First-principles data

Q: What does r²SCAN give for the orthorhombic Ga2Ho6Tl(101) surface in Immm?
A: The surface formation energy is 1.2 J/m2.

Q: What does r²SCAN give for the (100) surface of Ag2HgGeTeSe3 in P1?
A: The surface formation energy is 0.2 J/m2.

Q: What does r²SCAN give for the (110) surface of PtICl in P-1?
A: The surface formation energy is 0.0 J/m2.

Task: estimate the r²SCAN result for the (130) surface plane of tetragonal Mo2O5 (molybdenum(V) oxide) in I-4.
Answer: surface formation energy 0.8 J/m2

Task: estimate the r²SCAN result for the cubic Al3CHf3(211) surface in Fd-3m.
Answer: surface formation energy 1.9 J/m2

Task: estimate the r²SCAN result for the orthorhombic Rh3Te2(130) surface in Cmcm.
Answer: surface formation energy 0.7 J/m2

Task: estimate the r²SCAN result for the orthorhombic AlHfMo(130) surface in Cmcm.
Answer: surface formation energy 2.3 J/m2

Q: What does r²SCAN give for the (21-34) surface of Sc3IrO6 in R-3?
A: The surface formation energy is 1.5 J/m2.